We ran HSE06+D3 on C4H8N2S2 in C2/c (6 GPa) and found that its a-axis lattice constant is 11.23 Å, its cell parameter along the b axis is 4.499 Å, its c-axis lattice parameter is 9.775 Å, its mass density is 2.021 g/cm³, its mean nearest-neighbor separation is 1.216 Å and its shortest S–X distance (X in the first shell) is 1.788 Å.
In experiments on unstrained TeO2 (phase not stated), the refractive index is 2.35 (visible). We ran DFT-PBEsol on γ-TeO2 ([001] axis strained by +2%, remaining dimensions unchanged) and found that its threshold energy for strong absorption (10 per micrometer) is 3.272 eV, its reflectivity at 589 nm is 19.82 %, its refractive index at 589 nm is 2.605, its k (589 nm) is 0.000, its refractive index at 193 nm is 1.984 and its k (193 nm) is 1.647.
When LaV2O6 in C2/m (at the lattice parameters of ScV2O6) is calculated with DFT-PBEsol, the mean density of states in a window of roughly ±0.2 eV centred on E_F is 0.459 states/eV per atom, the spin polarisation of the electronic states near the Fermi level is 99.53 % and the largest atomic spin magnetic moment is 0.480 Bohr magnetons.
As measured, NbSe2 (P63/mmc) has a bulk modulus of 41 GPa. We ran r²SCAN+D3(BJ) on 1T-NbSe2 in P-3m1 and found that its bulk modulus B is 43 GPa.